DFT results

* monoclinic ordered AgIn0.5Ga0.5TeSe (#5), N interstitial: the study of a defect (r2SCAN+rVV10, against HSE06's band edges) defect formation energy E_f (E_F at midgap, most favorable chemical potentials) 3.42 eV, energy to form the interstitial from its elemental reservoir at a mid-gap Fermi level 2.39 eV